TaSnSe4 (space group P-3m1) | LDA | DOS within ~0.4 eV of E<sub>F</sub>: 0.327 states/eV per atom
LiRhB<sub>2</sub> (space group P-6m2, hexagonal), phosphorus atom occupying a boron lattice site (P<sub>B</sub>), 1/12 substitution | PBE (remark: doubtful: the average over energy may be far from the value at the Fermi level itself, and can even change the other way) | DOS within ~0.4 eV of E<sub>F</sub>: 0.361 states/eV per atom
RuNiAl<sub>2</sub> (space group Fm-3m, cubic), neutral vacancy on the ruthenium sublattice (V<sub>Ru</sub>), calculated in a cell of 32 atoms | PBEsol | DOS within ~0.4 eV of E<sub>F</sub>: 0.335 states/eV per atom
face-centered cubic Ir | PBE | DOS within ~0.4 eV of E<sub>F</sub>: 0.848 states/eV per atom
W<sub>3</sub>MoGeSi<sub>7</sub> (space group Cm, monoclinic), neutral vacancy on the silicon sublattice (V<sub>Si</sub>) (site 7 of 7), calculated in a cell of 36 atoms | rev-vdW-DF2 | DOS within ~0.4 eV of E<sub>F</sub>: 0.311 states/eV per atom
HfZrH<sub>4</sub> (space group C2/m, monoclinic), neutral nitrogen interstitial (N<sub>i</sub>), calculated in a cell of 24 atoms | PBE | DOS within ~0.4 eV of E<sub>F</sub>: 0.281 states/eV per atom
CoNi<sub>2</sub>Si<sub>6</sub> (space group Immm, orthorhombic) | PW91 | DOS within ~0.4 eV of E<sub>F</sub>: 0.171 states/eV per atom
Li<sub>2</sub>ScNbS<sub>4</sub> (space group P2/m, monoclinic) | rev-vdW-DF2 | DOS within ~0.4 eV of E<sub>F</sub>: 0.383 states/eV per atom
PbCdTe<sub>2</sub> (space group R-3m, rhombohedral), neutral vacancy on the cadmium sublattice (V<sub>Cd</sub>), calculated in a cell of 28 atoms | PBE (remark: doubtful) | DOS within ~0.4 eV of E<sub>F</sub>: 0.322 states/eV per atom
NbW<sub>2</sub>MoS<sub>8</sub> (space group P-6m2, hexagonal), antimony atom occupying a sulfur lattice site (Sb<sub>S</sub>) (site 4 of 4), x_Sb = 12.5% | PBE+D3(BJ) (remark: doubtful) | DOS within ~0.4 eV of E<sub>F</sub>: 0.118 states/eV per atom
FeNiAs<sub>4</sub> (space group R-3m, rhombohedral), cobalt atom occupying an iron lattice site (Co<sub>Fe</sub>), 1/4 substitution | PBEsol | DOS within ~0.4 eV of E<sub>F</sub>: 0.554 states/eV per atom
FeNbO4 (space group Cmmm), N substituting for O (next to 2 Fe and 1 Nb), under +2% of biaxial strain in the (001) plane ({001} on the underlying tetragonal axes), 1 in 16 | PBEsol (remark: not the ground state; doubtful) | DOS within ~0.4 eV of E<sub>F</sub>: 0.288 states/eV per atom | spin polarization ratio near the Fermi energy: -55.27 %